thermal ALD of Cu on Cu(111) from Cu(P(CH3)3)(acac), then O2, doses: 10 Pa for 2 s then 100 Pa for 10 s, with 5 s purges, acac: acetylacetonate / a mean-field microkinetic model on RPBE//rev-vdW-DF2 (worse than guessing on published processes) (remark: this model missed its lab check; the growth of metal is probably false, as such processes give oxides; the model has no sink for the precursor's carbon, so any that stays limits growth; saturation is unsure, as dense layers rebuild the surface; no growth of Cu, with solid Cu2O favoured; that may be false, as this functional puts deposition too far uphill) / net Cu deposition per ALD cycle at 100 °C 0.00 atoms/nm² / net Cu deposition per ALD cycle at 200 °C 0.00 atoms/nm² / net Cu deposition per ALD cycle at 300 °C 0.00 atoms/nm²